Relaxed structures from a DFT study of a Si dangling bond (backed by two Si and one O) near the interface of HfO2 on Si(001)

They can include metastable forms and reference structures, such as a clean host or a free molecule. Learned potentials proposed many of the starting structures, and made any amorphous part.

A reaction's end (ClH4Hf39O90Si104, net moment 1 μB), relaxed in r2SCAN:
238
Lattice="10.8885 0 0 0 10.8885 0 -0.3885 -0.5417 31.6355" pbc="T T T"
O 1.309 9.353 0.159
O 1.167 4.151 0.28
Si 7.632 8.395 0.384
Si 0.142 10.488 0.385
Si 5.354 10.723 0.416
Si 2.388 3.084 0.534
Si 10.849 5.202 0.638
Si 7.427 3.191 0.727
Si 5.812 4.986 0.717
Si 2.378 8.226 0.673
Si 1.213 1.324 1.659
Si 9.311 9.493 1.687
Si 6.516 1.352 1.832
Si 9.281 4.042 1.912
Si 3.953 4.122 1.916
Si 6.676 6.809 1.887
Si 3.91 9.516 1.858
Si 1.119 6.759 1.954
Si 7.991 -0.005 3.095
Si 10.703 2.615 3.124
Si 2.527 0.027 3.153
Si 5.258 8.139 3.21
Si 10.607 8.164 3.186
Si 5.192 2.672 3.266
Si 2.562 5.456 3.256
Si 8.026 5.484 3.281
Si 9.327 1.321 4.519
Si 1.161 4.031 4.507
Si 1.13 9.539 4.497
Si 6.637 9.533 4.507
Si 3.843 1.331 4.604
Si 6.597 4.079 4.551
Si 3.883 6.824 4.6
Si 9.355 6.821 4.635
Si 5.258 -0.026 5.896
Si 10.668 -0.022 5.899
Si 2.491 2.71 5.93
Si 7.971 2.703 5.88
Si 5.236 5.433 5.927
Si 10.726 5.413 5.907
Si 2.486 8.186 5.896
Si 7.955 8.184 5.925
Si 9.326 4.068 7.236
Si 3.872 9.52 7.245
Si 1.123 1.35 7.262
Si 6.604 1.351 7.26
Si 3.864 4.075 7.282
Si 1.167 6.794 7.277
Si 6.595 6.812 7.262
Si 9.316 9.525 7.288
Si 2.509 -0.005 8.594
Si 7.95 -0.004 8.649
Si 5.236 2.709 8.629
Si 10.66 2.716 8.618
Si 7.971 5.443 8.587
Si 5.211 8.152 8.615
Si 10.674 8.15 8.636
Si 2.517 5.438 8.659
Si 6.61 4.105 9.949
Si 3.84 1.349 9.969
Si 9.315 1.371 9.992
Si 1.121 4.069 9.987
Si 3.887 6.8 10.008
Si 9.311 6.776 9.983
Si 1.167 9.527 9.962
Si 6.554 9.514 9.978
Si 5.177 -0.015 11.343
Si 10.71 0.015 11.326
Si 2.473 2.698 11.346
Si 7.964 2.771 11.329
Si 7.898 8.112 11.318
Si 2.511 8.173 11.343
Si 5.253 5.42 11.356
Si 10.674 5.435 11.375
Si 6.515 1.446 12.594
Si 9.308 9.497 12.554
Si 3.841 4.064 12.662
Si 1.189 6.792 12.697
Si 3.829 9.519 12.749
Si 1.145 1.357 12.769
Si 9.321 4.086 12.758
Si 6.584 6.765 12.763
Si 7.941 0.055 13.783
Si 10.631 8.155 13.958
Si 5.136 2.699 14.066
Si 2.584 5.443 14.086
Si 5.175 8.125 14.104
Si 2.493 -0.006 14.173
Si -0.157 2.783 14.156
Si 7.948 5.404 14.168
Si 6.626 9.625 15.13
Si 9.228 1.33 15.241
Si 6.434 4.082 15.443
Si 9.424 6.766 15.421
Si 1.061 9.456 15.401
Si 1.285 4.117 15.521
Si 3.859 1.344 15.56
Si 3.884 6.774 15.584
Si 8.066 8.373 16.437
Si 7.548 2.349 16.511
Si 10.283 -0.257 16.571
Si 1.968 7.683 16.63
Si 5.503 0.039 16.739
Si 0.345 5.911 16.748
Si 2.707 2.844 17.031
H 1.366 1.843 17.104
Si 5.039 5.216 17.056
O 6.607 1.2 17.231
O 9.126 9.508 17.174
O 3.903 4.072 17.335
O 6.929 7.683 17.314
Cl 8.538 3.579 17.863
H 2.192 8.122 18.025
O 4.997 9.979 17.974
O 10.535 0.391 18.053
O 0.117 5.506 18.289
O 5.659 5.75 18.474
O 2.767 2.455 18.661
Hf 5.975 7.946 19.076
Hf 1.097 1.424 19.338
Hf 9.249 10.223 19.339
O 7.738 8.948 19.42
O 1.738 10.336 19.491
O 3.916 7.872 19.581
Hf 3.715 9.988 19.741
O -0.197 2.835 19.821
O 8.135 0.906 19.886
O 8.647 6.117 19.855
O 6.048 2.995 20.04
Hf 10.197 4.834 19.997
O 4.418 0.998 20.134
Hf 4.026 3.139 20.27
O 10.15 8.718 20.302
Hf 6.9 4.881 20.473
O 2.552 4.556 20.55
O 5.528 9.629 20.644
O 6.568 7.041 20.72
O 10.552 0.362 20.76
O 8.618 3.78 20.809
Hf 6.341 0.779 20.856
O 2.102 1.923 21.114
O 4.886 5.034 21.088
Hf 3.356 6.573 21.146
Hf 8.432 7.797 21.146
Hf 9.289 1.979 21.419
Hf 0.879 9.589 21.478
O 0.404 5.258 21.574
O 1.553 7.635 21.58
O 2.959 10.025 21.647
O 7.624 9.962 21.899
O 7.364 1.908 22.222
O 4.092 2.856 22.315
Hf 1.714 3.767 22.308
O 4.469 7.625 22.331
O 9.186 6.338 22.425
O 6.951 4.917 22.523
O -0.163 2.808 22.602
O 5.285 0.415 22.705
Hf 3.235 0.857 22.72
O 10.213 8.728 22.841
Hf 5.712 9.076 22.789
O 3.085 5.426 22.962
Hf 0.21 6.76 23.005
Hf 5.063 4.52 23.249
O 7.451 7.962 23.205
O 1.102 -0.279 23.288
O 9.304 0.74 23.387
O 2.098 2.221 23.727
Hf 8.654 9.752 23.71
Hf 7.883 6.01 24.018
Hf 0.264 1.458 24.117
Hf 6.791 1.476 24.115
O 0.905 5.032 24.081
O 1.673 7.718 24.356
O 3.335 -0.289 24.492
O 6.052 3.255 24.46
O 5.774 5.991 24.527
O 6.728 10.339 24.497
O 9.976 6.655 24.844
O 4.999 8.572 24.766
Hf 2.652 5.983 24.963
O 3.703 4.234 25.112
O 8.583 4.43 25.22
Hf 1.697 9.571 25.262
O 5.135 1.329 25.584
O 0.287 2.854 25.562
O 8.939 9.621 25.698
O 0.775 0.389 25.83
O 8.045 1.516 25.754
Hf 10.553 4.798 25.773
O 7.688 7.07 25.829
Hf 4.812 10.267 25.896
Hf 5.709 7.242 26.111
Hf 4.408 2.985 26.422
O 3.691 6.83 26.504
O 1.44 5.652 26.564
Hf 9.452 7.771 26.569
Hf 7.815 3.292 26.826
O 0.395 8.69 26.759
O 3.088 9.477 26.799
O 5.954 4.197 26.913
O 6.262 9.192 27.061
Hf 8.041 -0.138 27.285
Hf 0.503 1.825 27.377
O 2.536 2.695 27.359
O 9.787 3.375 27.363
O 9.917 5.988 27.513
O 4.52 0.332 27.934
O 9.843 0.493 27.867
O 7.104 1.696 27.984
Hf 2.351 6.675 28.124
O 6.158 6.731 28.12
O 8.921 8.896 28.21
O 1.458 0.222 28.574
O 7.846 4.318 28.747
O 3.695 5.3 28.691
Hf -0.044 9.718 28.688
O 4.759 2.957 28.79
Hf 3.15 9.933 28.807
Hf 5.884 4.891 28.887
Hf 10.102 4.625 29.016
O 1.674 8.468 29.027
O 0.55 2.984 29.1
O 6.972 -0.434 29.193
Hf 2.527 3.635 29.159
O 1.218 5.376 29.197
Hf 6.4 8.49 29.167
Hf 5.667 1.166 29.266
O 4.423 8.46 29.259
O 7.504 7.37 30.503
O 10.196 10.247 30.508
O 4.435 -0.015 30.642
O 2.778 2.444 30.751
O 5.361 4.886 30.803
H 7.259 2.313 30.886
O 9.759 5.135 30.907
H 2.646 6.999 31.163
O 6.093 9.037 31.597

A reaction's end (ClH4Hf39O90Si104, net moment 1 μB), relaxed in HSE06:
238
Lattice="10.8885 0 0 0 10.8885 0 -0.3885 -0.5417 31.6355" pbc="T T T"
O 1.312 9.34 0.188
O 1.17 4.128 0.304
Si 7.624 8.381 0.398
Si 0.151 10.476 0.412
Si 5.352 10.707 0.441
Si 2.393 3.066 0.555
Si 5.818 4.964 0.744
Si 10.859 5.18 0.666
Si 2.376 8.214 0.71
Si 7.429 3.174 0.767
Si 1.223 1.307 1.687
Si 9.313 9.473 1.699
Si 6.52 1.327 1.859
Si 9.29 4.022 1.937
Si 3.959 4.097 1.937
Si 6.681 6.791 1.904
Si 3.915 9.498 1.888
Si 1.125 6.737 1.982
Si 7.999 -0.032 3.114
Si 10.711 2.593 3.147
Si 2.534 0.009 3.18
Si 5.264 8.116 3.231
Si 10.607 8.142 3.202
Si 5.196 2.646 3.285
Si 2.571 5.431 3.278
Si 8.034 5.465 3.297
Si 9.338 1.292 4.535
Si 1.173 4.004 4.528
Si 1.137 9.512 4.512
Si 6.649 9.505 4.525
Si 3.854 1.306 4.629
Si 6.606 4.053 4.563
Si 3.894 6.796 4.621
Si 9.363 6.795 4.656
Si 5.271 -0.055 5.909
Si 10.679 -0.051 5.913
Si 2.502 2.683 5.948
Si 7.979 2.673 5.885
Si 5.248 5.402 5.941
Si 10.737 5.385 5.92
Si 2.496 8.158 5.906
Si 7.965 8.157 5.94
Si 9.337 4.031 7.241
Si 1.139 1.316 7.276
Si 6.619 1.319 7.271
Si 3.879 4.044 7.3
Si 1.183 6.764 7.29
Si 6.609 6.78 7.275
Si 3.886 9.488 7.254
Si 9.331 9.493 7.303
Si 2.527 -0.04 8.597
Si 5.253 2.672 8.635
Si 10.672 2.682 8.618
Si 7.987 5.403 8.585
Si 5.225 8.119 8.618
Si 10.69 8.116 8.642
Si 7.964 -0.037 8.654
Si 2.532 5.409 8.665
Si 3.862 1.306 9.975
Si 9.334 1.333 9.995
Si 1.134 4.034 9.987
Si 6.63 4.067 9.952
Si 9.329 6.73 9.98
Si 3.909 6.766 10.016
Si 1.189 9.489 9.968
Si 6.571 9.476 9.985
Si 5.203 -0.051 11.345
Si 10.726 -0.03 11.315
Si 2.489 2.661 11.322
Si 7.987 2.733 11.318
Si 5.271 5.378 11.347
Si 2.536 8.137 11.343
Si 7.915 8.057 11.296
Si 10.694 5.399 11.372
Si 9.329 9.43 12.53
Si 6.559 1.405 12.595
Si 3.854 4.019 12.646
Si 1.165 1.323 12.746
Si 1.216 6.752 12.698
Si 9.336 4.05 12.758
Si 6.603 6.721 12.756
Si 3.858 9.475 12.757
Si 7.974 -0.006 13.745
Si 10.663 8.121 13.926
Si 5.189 2.667 14.036
Si 2.507 -0.031 14.14
Si -0.133 2.74 14.126
Si 2.611 5.398 14.053
Si 5.208 8.07 14.094
Si 7.975 5.379 14.16
Si 6.663 9.576 15.122
Si 9.276 1.257 15.197
Si 9.461 6.759 15.42
Si 1.082 9.428 15.379
Si 3.924 1.288 15.518
Si 1.287 4.101 15.508
Si 6.436 4.079 15.458
Si 3.903 6.713 15.576
Si 7.257 1.994 16.029
Si 8.103 8.352 16.424
Si 2.004 7.661 16.587
Si 10.315 10.598 16.559
Si 5.484 -0.065 16.713
Si 0.39 5.91 16.739
Si 2.886 2.946 16.857
H 8.678 4.726 16.963
Si 5.081 5.215 17.085
O 9.161 9.498 17.19
O 6.586 1.092 17.255
O 6.988 7.668 17.342
O 3.998 4.008 17.524
Cl 8.599 3.799 17.868
O 10.583 0.428 18.014
H 2.237 8.1 17.98
O 4.97 9.88 17.96
O 2.316 2.283 18.23
O 0.131 5.553 18.291
O 5.689 5.768 18.494
Hf 5.972 7.996 19.044
Hf 9.223 10.252 19.312
O 7.714 8.999 19.424
Hf 1.01 1.401 19.472
O 3.906 7.901 19.593
O 1.681 10.305 19.554
Hf 3.686 10.012 19.728
O 10.61 2.851 19.836
O 8.105 0.933 19.895
O 8.622 6.168 19.89
O 4.368 1.071 19.96
Hf 10.158 4.875 19.97
O 6.012 3.026 20.089
Hf 3.987 3.178 20.268
O 10.109 8.771 20.316
O 2.514 4.563 20.514
Hf 6.87 4.949 20.496
O 5.494 9.721 20.635
O 6.538 7.107 20.728
O 10.497 0.387 20.783
Hf 6.28 0.872 20.812
O 8.565 3.815 20.787
O 2.12 1.981 21.072
O 4.842 5.067 21.081
Hf 3.346 6.623 21.152
Hf 8.394 7.858 21.174
Hf 9.234 2.021 21.427
Hf 0.859 9.592 21.488
O 0.366 5.289 21.567
O 1.527 7.66 21.594
O 2.953 10.081 21.646
O 7.609 9.943 21.906
O 7.328 1.927 22.227
O 4.064 2.894 22.28
Hf 1.678 3.821 22.305
O 4.439 7.673 22.337
O 9.152 6.382 22.448
O 6.911 4.958 22.535
O -0.19 2.831 22.591
O 5.245 0.471 22.669
Hf 3.202 0.872 22.762
Hf 5.699 9.126 22.783
O 10.194 8.76 22.861
O 3.049 5.456 22.953
Hf 0.172 6.784 23.017
O 7.424 7.988 23.239
O 1.099 -0.228 23.276
Hf 5.025 4.557 23.255
O 9.27 0.774 23.411
O 2.062 2.271 23.698
Hf 8.625 9.778 23.726
Hf 7.859 6.034 24.044
Hf 0.235 1.492 24.114
Hf 6.764 1.503 24.128
O 0.881 5.064 24.083
O 5.966 3.26 24.447
O 1.644 7.749 24.362
O 3.321 -0.251 24.508
O 5.757 6.01 24.542
O 6.688 10.37 24.455
O 4.987 8.6 24.777
O 9.951 6.668 24.861
Hf 2.622 6.018 24.971
O 3.679 4.278 25.109
O 8.563 4.441 25.245
Hf 1.675 9.596 25.282
O 5.128 1.341 25.621
O 0.27 2.876 25.565
O 8.88 9.631 25.715
O 0.757 0.42 25.816
O 7.995 1.531 25.779
Hf 10.535 4.82 25.791
O 7.672 7.077 25.853
Hf 4.794 10.28 25.921
Hf 5.695 7.267 26.124
Hf 4.405 3.021 26.41
O 3.675 6.852 26.507
O 1.429 5.686 26.572
Hf 9.435 7.79 26.584
O 0.362 8.736 26.746
O 3.066 9.508 26.803
Hf 7.825 3.299 26.878
O 5.964 4.189 26.929
O 6.238 9.198 27.073
Hf 8.038 -0.128 27.329
Hf 0.509 1.842 27.38
O 2.54 2.711 27.36
O 9.802 3.404 27.379
O 9.915 6.01 27.53
O 9.845 0.513 27.876
O 4.523 0.316 27.966
O 7.128 1.7 28.044
Hf 2.369 6.681 28.144
O 6.137 6.734 28.134
O 8.926 8.921 28.223
O 1.455 0.234 28.572
O 3.705 5.29 28.691
Hf -0.048 9.739 28.704
O 4.76 2.949 28.793
O 7.848 4.328 28.762
Hf 3.138 9.944 28.826
Hf 5.879 4.888 28.91
Hf 10.124 4.644 29.038
O 1.657 8.476 29.011
O 0.562 2.996 29.1
O 6.955 -0.447 29.205
Hf 2.536 3.629 29.175
O 1.235 5.378 29.204
O 4.376 8.435 29.248
Hf 6.358 8.485 29.195
Hf 5.665 1.165 29.294
O 7.475 7.363 30.509
O 10.222 10.248 30.531
O 4.438 -0.035 30.659
O 2.773 2.438 30.765
O 5.366 4.847 30.822
H 7.253 2.296 30.923
O 9.784 5.12 30.929
H 2.64 6.996 31.192
O 6.078 9.017 31.601

A reaction's end (ClH4Hf39O90Si104, net moment 1 μB), relaxed in HSE06:
238
Lattice="10.8885 0 0 0 10.8885 0 -0.3885 -0.5417 31.6355" pbc="T T T"
O 1.318 9.352 0.185
O 1.176 4.14 0.303
Si 7.631 8.391 0.4
Si 0.154 10.486 0.409
Si 5.359 10.717 0.442
Si 2.396 3.076 0.555
Si 5.82 4.975 0.743
Si 10.862 5.191 0.662
Si 2.38 8.224 0.706
Si 7.432 3.186 0.764
Si 1.225 1.317 1.684
Si 9.318 9.484 1.699
Si 6.525 1.339 1.858
Si 9.294 4.033 1.932
Si 3.962 4.107 1.936
Si 6.684 6.802 1.902
Si 3.919 9.508 1.884
Si 1.129 6.748 1.978
Si 8.004 -0.019 3.111
Si 10.714 2.604 3.142
Si 2.539 0.02 3.175
Si 5.268 8.128 3.228
Si 10.612 8.153 3.2
Si 5.202 2.659 3.284
Si 2.574 5.443 3.274
Si 8.038 5.476 3.292
Si 9.342 1.305 4.532
Si 1.176 4.016 4.523
Si 1.142 9.525 4.508
Si 6.652 9.518 4.521
Si 3.858 1.318 4.625
Si 6.613 4.067 4.56
Si 3.897 6.808 4.616
Si 9.367 6.807 4.65
Si 5.274 -0.042 5.905
Si 10.683 -0.038 5.908
Si 2.506 2.696 5.942
Si 7.986 2.688 5.883
Si 5.252 5.416 5.935
Si 10.741 5.398 5.913
Si 2.499 8.171 5.902
Si 7.968 8.169 5.934
Si 9.346 4.045 7.239
Si 1.143 1.33 7.27
Si 6.623 1.335 7.262
Si 3.883 4.056 7.291
Si 1.185 6.776 7.282
Si 6.611 6.795 7.269
Si 3.889 9.501 7.25
Si 9.333 9.505 7.294
Si 2.528 -0.028 8.592
Si 7.969 -0.021 8.641
Si 5.254 2.684 8.628
Si 10.685 2.699 8.618
Si 7.989 5.417 8.576
Si 5.228 8.135 8.615
Si 10.692 8.128 8.633
Si 2.537 5.423 8.654
Si 6.631 4.08 9.941
Si 3.862 1.32 9.971
Si 9.34 1.346 9.982
Si 1.154 4.048 9.989
Si 9.33 6.743 9.971
Si 3.906 6.781 10.008
Si 1.19 9.5 9.96
Si 6.573 9.502 9.974
Si 5.197 -0.036 11.343
Si 10.732 -0.013 11.306
Si 2.508 2.673 11.338
Si 7.991 2.745 11.301
Si 5.272 5.396 11.335
Si 2.534 8.15 11.339
Si 7.917 8.082 11.279
Si 10.7 5.412 11.356
Si 9.33 9.453 12.516
Si 6.558 1.426 12.584
Si 1.171 1.33 12.748
Si 3.888 4.032 12.665
Si 9.344 4.056 12.727
Si 6.597 6.748 12.729
Si 1.205 6.77 12.693
Si 3.855 9.487 12.757
Si 7.945 -0.02 13.715
Si 10.654 8.143 13.932
Si 2.59 5.393 14.048
Si -0.16 2.726 14.114
Si 5.219 2.705 14.059
Si 7.987 5.407 14.09
Si 5.197 8.077 14.095
Si 2.517 -0.02 14.151
Si 6.652 9.58 15.122
Si 9.221 1.245 15.165
Si 9.435 6.76 15.389
Si 1.078 9.442 15.384
Si 3.941 1.319 15.514
Si 1.254 4.093 15.49
Si 6.585 4.167 15.584
Si 3.858 6.725 15.558
Si 8.091 8.35 16.418
Si 7.596 2.264 16.476
Si 10.294 -0.281 16.55
Si 1.948 7.639 16.595
Si 5.524 -0.005 16.708
H 7.339 5.048 16.665
Si 0.316 5.88 16.715
Si 2.855 2.947 16.842
Si 5 5.241 17.094
O 6.632 1.143 17.214
O 9.153 9.492 17.186
O 6.962 7.689 17.335
O 3.942 4.018 17.537
Cl 8.853 3.166 17.841
O 10.582 0.412 18.016
H 2.203 8.06 17.991
O 4.996 9.942 17.954
O 2.274 2.249 18.188
O 0.048 5.496 18.259
O 5.598 5.809 18.497
Hf 5.961 8.001 19.044
Hf 9.231 10.235 19.316
O 7.719 8.985 19.428
Hf 1.008 1.397 19.476
O 3.896 7.926 19.592
O 1.684 10.304 19.561
Hf 3.693 10.03 19.72
O 8.107 0.9 19.922
O -0.21 2.877 19.94
O 8.586 6.145 19.873
O 4.38 1.083 19.96
Hf 10.141 4.877 19.982
O 6.02 3.036 20.074
Hf 3.998 3.183 20.288
O 10.109 8.757 20.329
O 2.519 4.564 20.513
Hf 6.87 4.942 20.507
O 5.496 9.725 20.634
O 6.523 7.107 20.729
O 10.501 0.383 20.786
Hf 6.283 0.867 20.823
O 8.564 3.805 20.779
O 2.143 1.977 21.071
O 4.844 5.064 21.098
Hf 3.351 6.627 21.152
Hf 8.376 7.854 21.173
Hf 9.241 2.016 21.439
Hf 0.87 9.593 21.492
O 0.366 5.308 21.558
O 1.536 7.663 21.599
O 2.962 10.087 21.644
O 7.604 9.931 21.915
O 7.329 1.929 22.235
O 4.094 2.881 22.29
Hf 1.656 3.822 22.29
O 4.437 7.673 22.342
O 9.151 6.382 22.438
O 6.917 4.949 22.541
O -0.207 2.845 22.624
O 5.25 0.462 22.677
Hf 3.206 0.873 22.766
Hf 5.698 9.125 22.79
O 3.046 5.449 22.95
O 10.206 8.766 22.877
Hf 0.171 6.793 23.018
O 7.424 7.982 23.243
O 1.111 -0.222 23.276
Hf 5.025 4.554 23.264
O 9.28 0.767 23.407
O 2.06 2.28 23.688
Hf 8.628 9.776 23.729
Hf 7.861 6.033 24.044
Hf 0.243 1.493 24.12
Hf 6.762 1.504 24.134
O 0.876 5.069 24.078
O 1.646 7.75 24.364
O 3.323 -0.251 24.515
O 5.974 3.265 24.464
O 5.759 6.012 24.543
O 6.691 10.371 24.465
O 4.988 8.601 24.781
O 9.947 6.669 24.858
Hf 2.621 6.015 24.965
O 3.682 4.277 25.109
O 8.566 4.44 25.244
Hf 1.679 9.594 25.286
O 5.126 1.342 25.622
O 0.283 2.877 25.573
O 8.885 9.631 25.718
O 0.759 0.417 25.821
O 8.002 1.531 25.777
Hf 10.536 4.818 25.788
O 7.672 7.074 25.856
Hf 4.798 10.281 25.924
Hf 5.695 7.266 26.127
Hf 4.409 3.024 26.413
O 3.674 6.85 26.503
O 1.428 5.683 26.567
Hf 9.435 7.789 26.586
O 0.366 8.73 26.751
O 3.07 9.505 26.808
Hf 7.824 3.302 26.874
O 5.964 4.198 26.932
O 6.243 9.2 27.075
Hf 8.041 -0.126 27.327
Hf 0.511 1.842 27.385
O 2.543 2.711 27.364
O 9.8 3.401 27.378
O 9.916 6.007 27.527
O 9.848 0.512 27.878
O 4.525 0.32 27.967
O 7.126 1.704 28.037
Hf 2.363 6.681 28.137
O 6.138 6.739 28.137
O 8.927 8.92 28.225
O 1.457 0.233 28.575
O 3.704 5.294 28.689
Hf -0.046 9.737 28.704
O 4.763 2.955 28.795
O 7.848 4.331 28.762
Hf 3.143 9.944 28.829
Hf 5.88 4.894 28.91
Hf 10.122 4.643 29.036
O 1.663 8.476 29.012
O 0.562 2.997 29.102
O 6.961 -0.439 29.205
Hf 2.537 3.633 29.175
O 1.234 5.379 29.201
Hf 6.369 8.491 29.194
Hf 5.668 1.17 29.294
O 4.39 8.449 29.259
O 7.484 7.371 30.513
O 10.222 10.252 30.53
O 4.443 -0.023 30.662
O 2.776 2.444 30.766
O 5.365 4.858 30.823
H 7.256 2.307 30.92
O 9.786 5.128 30.926
H 2.643 7.006 31.188
O 6.087 9.029 31.605
